Calculated properties

With PBE, we obtain for HfScN2 (space group P4/nmm) a lowest zone-center optical phonon frequency (negative if imaginary) of 117.6 1/cm.
Calculations on tetragonal AlInN2 (space group P-4m2) with PBE yield a lowest zone-center optical phonon frequency (negative if imaginary) of 200.6 1/cm.
With PBEsol, we obtain for hexagonal CrSi2 (+2.4% uniaxial deformation along [0001], cell otherwise fixed) a lowest zone-center optical phonon frequency (negative if imaginary) of 202.3 1/cm.
Calculations on monoclinic Ca2YNbO6 (space group Cc) with MACE-MPA-0 (machine-learned potential) yield a lowest zone-center optical phonon frequency (negative if imaginary) of 24.42 1/cm.
Calculations on Ba2TaSnO6 (space group P4/mmm) with SevenNet-0 (machine-learned potential) yield a lowest zone-center optical phonon frequency (negative if imaginary) of 73.06 1/cm.
Calculations on MgZnSe2 (space group R3m) (-0.75% biaxial strain in the (0001) plane) with LDA yield a lowest zone-center optical phonon frequency (negative if imaginary) of 49.73 1/cm.
With SevenNet-0+D3(BJ) (machine-learned potential), we obtain for InP (-1% [110] uniaxial strain) a lowest zone-center optical phonon frequency (negative if imaginary) of 278.4 1/cm.
Calculations on tetragonal TaVS5 (space group I4mm) with PET-OMAD-S (machine-learned potential) yield a lowest zone-center optical phonon frequency (negative if imaginary) of -44.28 1/cm.